Compound; Space group; Case; Method; Remark; Result
amorphous Al2O3 with 7.2 OH per nm²; -; reaction SiMe3(NEt2) → SiMe3* + NEt2* (SiMe3(NEt2) = (diethylamino)trimethylsilane), 1.11 nm² cell, gas at 10 Pa; transition-state theory on HSE06-D3(BJ)//r2SCAN+rVV10; "r2SCAN+rVV10 missed its lab check on sticking probabilities; one patch of a glass that a learned potential made; the product can fall back, so it assumes a further step that takes 1 s; the slab has a lower form; with estimated vibrations"; "common logarithm of the net per-site reaction rate in s⁻¹ at 150 °C, competition from other reactions ignored -10.1; common logarithm of the net per-site reaction rate in s⁻¹ at 250 °C, competition from other reactions ignored -8.9; common logarithm of the net per-site reaction rate in s⁻¹ at 350 °C, competition from other reactions ignored -9.4; common logarithm of the net per-site reaction rate in s⁻¹ at 450 °C, competition from other reactions ignored -10.4"
a-InGaZnO (In:Ga:Zn = 5:1:3); -; "O atom (bonded to 2 In and 2 Zn; 3.26 Å from the defect) at interstitial H (charge -1; as a hydroxyl; nearest metals Zn at 2.4 Å, In at 2.5 Å, In at 2.6 Å, In at 2.9 Å and In at 3.1 Å)"; DFT (r2SCAN); "not checked against measurements; a learned potential made the glass; it may ionize in a larger cell; metals trap two of the electrons, and in HSE06 such forms are almost never as stable as charge +1; includes a lasting rearrangement of the glass; without the cell's charged background, about 0.2 eV higher per unit of positive charge; with the core hole its sign may differ"; "initial-state O 1s core-level binding energy shift relative to the O average in the defect-free film 0.21 eV; initial-state O 1s core-level binding energy shift relative to the same atom in the defect-free structure 0.02 eV"
initially bare TiN(100), then modified (added F: 2.8 per nm²); -; recoil ejection of F from the surface, kick along the outward normal to the F atom, which has 1 F-Ti bond to the surface and is outermost, 0.71 nm² cell at 0 K; DFT (r2SCAN); not checked against measurements; neutral F removal energy at frozen geometry 6.11 eV
the gas-phase ion-pair formation e⁻ + CH3CCl3 → CCl3CH2⁺ (rearranged) + H⁻ + e⁻; -; parent molecule: 1,1,1-trichloroethane; ωB97M-V//ωB97X-D3(BJ); not checked against measurements; thermochemical threshold at 0 K 11.17 eV
C; Fd-3m; In on C's site, charge -1; hybrid DFT (HSE06); from a small supercell, whose images affect the defect strongly; "nearest-neighbor In–C distance (4 C atoms) 1.88 Å; In–C bond-stretching force constant (4 nearest C neighbours) 31.4 eV/Å²"
aqueous cleavage of the B-N bond of B(OH)2-NHB(NH2)2 (a cluster model of boron nitride) by HF2⁻; -; explicit solvation by 3 further H2O, 1 mol dm⁻³ etchant, by an associative mechanism; r2SCAN-D4/SMD//B3LYP-D4; this method missed its lab check; "relative Gibbs energy of the pre-reactive complex (25 °C, separated reactants as zero) 16.3 kJ mol⁻¹; ΔG of TS1 for B-F bond formation at 25 °C with respect to the separate reactants 51.4 kJ mol⁻¹; Gibbs free energy at 25 °C of adduct intermediate Int1 referenced to the infinitely separated reactants 25.5 kJ mol⁻¹; Gibbs free energy of TS2 (2 H transfers) relative to the separated reactants at 25 °C 41.4 kJ mol⁻¹; Gibbs energy ΔG of the 2nd intermediate (addition complex) relative to the infinitely separated reactants at 25 °C 0.3 kJ mol⁻¹; Gibbs free energy of TS3 (B-N bond cleavage) relative to the separated reactants at 25 °C 18.8 kJ mol⁻¹"
dissociative electron attachment to gas-phase Ru(C4H6)(CO) producing Ru(C4H6)⁻ and CO; -; ligand: butadiene; PBE0-D3(BJ)//ωB97X-D3(BJ); not checked against measurements; thermochemical threshold at 0 K 2.05 eV
perovskite compound SrTiO3; -; (001) film at +1% biaxial strain, space group Ima2, pseudocubic axes a ≤ b; DFT (PBEsol); "not checked against measurements; omits the quantum motion that keeps real SrTiO3 non-polar"; "average Ti polar off-centering along a 0.091 Å; mean Ti polar displacement ⟨ub⟩ 0.090 Å; average c-axis polar displacement of titanium atoms 0.000 Å"
the gas-phase dissociative electron attachment e⁻ + YH(NHMe)2 → YH(NHMe)⁻ + NHMe; -; -; ωB97M-V//ωB97X-D3(BJ); not checked against measurements; thermochemical threshold at 0 K 3.20 eV
wurtzite AlN; P63mc; C on N's site next to a vacancy of Al, charge -1, spin 1/2, about Cs symmetry, nucleus: Al with 3 N at 1.87 to 1.92 Å and 1 C at 1.94 Å, 3.12 Å from the atom with the most spin; hybrid DFT (HSE06); "this charge is never the stable one; the isotropic part lacks core polarization"; "aluminum-27 A-tensor principal value closest to zero 2.68 MHz; principal ²⁷Al hyperfine coupling of second-largest magnitude 3.84 MHz; largest-magnitude principal component of A(²⁷Al) 4.38 MHz"
gaseous HfF4(PMe3); -; name: tetrafluoro(trimethylphosphine)hafnium; PBE0-D3(BJ)//ωB97X-D3(BJ); "not checked against measurements; the ion is at best metastable"; VDE (anion) 0.84 eV
a regular In-O bond near the interface of amorphous Al2O3 on amorphous InGaZnO4; -; 2.0 Å into the amorphous InGaZnO4 from interface 1, total charge 0, reaction: In-O + H2O → In-OH + H-O; RPBE; "one path at one site in one model; the bonds that change differ from those named; not checked against measurements"; "relative energy of the initial state (zero: separated neutral site and H2O gas molecule) 0.71 eV; relative energy of the transition state (zero: separated neutral site and H2O gas molecule) 1.03 eV; EFS relative to neutral site + H2O(g) 0.61 eV"